Os dissolved in RuSi (ruthenium monosilicide) in Pm3̄m (chemical potentials bounded by the elemental phases or spontaneous vacancy formation, competing compounds not considered) was studied in DFT-r2SCAN (remark: this method missed its lab check; this route is in doubt), where its Ru-rich equilibrium activation enthalpy of diffusion via V_Ru, with its most stable site as the zero of energy equals 5.69 eV and its activation energy for Ru-vacancy-mediated diffusion at equilibrium under Si-rich conditions, referenced to the most stable site equals 5.42 eV.